Simulation summary

formula & space group & case & method & elastic Debye temperature [K] \\
\hline
VPdPt & Pmmm & SL with (m, n) = (1, 1) & r²SCAN & 372.7 \\